DFT results

According to PBEsol, an (010)-oriented 180° domain boundary in polar orthorhombic ZrO₂, space group Pca2_1 (with the tetragonal pattern reversed and the polar layers in register, which is locally Pbca, strained across the polar axis by 0% along a and +3% along b) (remark: not checked against measurements) has a DW energy of 8.3 mJ/m², a barrier for the whole wall to move one step, with oxygen staying in its cation tetrahedron of 446.2 mJ/m² and a polarization change across the domain wall, O staying in its cation tetrahedron of 99.2 μC/cm2.